LaYMo₂Si₂C (space group Cm, monoclinic) / DFT (r2SCAN) / reflectance at 450 nm 46 % / reflectance at 550 nm 51 % / reflectance at 633 nm 49 % / reflectance at 650 nm 49 %
Mg₈Ga₂Al (space group Immm, orthorhombic) / DFT (r2SCAN) / reflectance at 450 nm 82 % / reflectance at 550 nm 79 % / reflectance at 633 nm 77 % / reflectance at 650 nm 77 %
Mg₂Ni₅GaB₂ (space group P4/mbm, tetragonal) / DFT (r2SCAN) / reflectance at 450 nm 46 % / reflectance at 550 nm 53 % / reflectance at 633 nm 55 % / reflectance at 650 nm 55 %
Pt₄Sn₅ (space group P6₃/mmc, hexagonal) / DFT (r2SCAN) / reflectance at 450 nm 57 % / reflectance at 550 nm 54 % / reflectance at 633 nm 53 % / reflectance at 650 nm 54 %
Y₂ScGa (space group P4/mmm, tetragonal) / DFT (r2SCAN) / reflectance at 450 nm 52 % / reflectance at 550 nm 50 % / reflectance at 633 nm 49 % / reflectance at 650 nm 49 %
Ca₆Ir₇Al₁₆ (space group Fm3̄m, cubic) / DFT (r2SCAN) / reflectance at 450 nm 28 % / reflectance at 550 nm 51 % / reflectance at 633 nm 55 % / reflectance at 650 nm 55 %
NaPd₅As₂ (space group Immm, orthorhombic) / DFT (r2SCAN) / reflectance at 450 nm 47 % / reflectance at 550 nm 51 % / reflectance at 633 nm 54 % / reflectance at 650 nm 55 %
Mg2Pd3Zn4 (space group C2/m) / DFT (r2SCAN) / reflectance at 450 nm 55 % / reflectance at 550 nm 60 % / reflectance at 633 nm 69 % / reflectance at 650 nm 70 %